Formula, Symmetry, Method, Excess enthalpy over a mechanical mixture of R3 Hf₃SSe₅ and R3 Hf₃STe₅ [meV per atom]
Hf₃SSe₃Te₂, P1, r2SCAN+D3(BJ), 6.837